First-principles data

formula; symmetry; functional; remark; result
BaZnO2; P3_121; B3LYP; -; computed E_g 4.17 eV
GeAs2Te4; R-3m; r²SCAN+D4; -; mean atomic volume 27.6 Å³/atom
ScInS3; I4_1/amd; r²SCAN+rVV10, harmonic; -; "lowest zone-center optical phonon frequency from r2SCAN (imaginary modes shown as negative) 41 cm-1; r2SCAN maximum zone-center phonon frequency without the nonanalytic correction 383 cm-1; min. cell-doubling phonon freq. (r2SCAN, imaginary as negative) 28 cm-1; most negative vibrational frequency with the r2SCAN meta-GGA (0 if all frequencies are real) 0 cm-1; upper limit of the r2SCAN phonon spectrum 392 cm-1; avg. phonon freq. (DFT, r2SCAN) 210 cm-1"
(0 1 1) Ag2GeTeS2 surface; Imm2; DFT-r2SCAN; may be polar; E_surf 0.44 J/m2
ordered ZnTe0.875Se0.125; P-42m; r²SCAN+rVV10; -; mean atomic volume 27.4 Å³/atom
MnCo2Al4; I4/mmm; DFT-r2SCAN; -; "density 5.27 g/cm3; energy relative to competing phases 27 meV/atom; cohesive energy E_c 4.27 eV per atom; electronic density of states at the Fermi level N(E_F) 0.28 per eV per atom"
(10-11) CrAs surface; P6_3/mmc; DFT-r2SCAN; -; E_surf 1.40 J/m2
(1 1 1) CrB-type HfPt surface; -; DFT-r2SCAN; -; E_surf 1.72 J/m2